DFT results

RuCuC5N6O in I4mm by LAK (remark: doubtful) → hole effective mass (harmonic mean over directions) 4.205 m0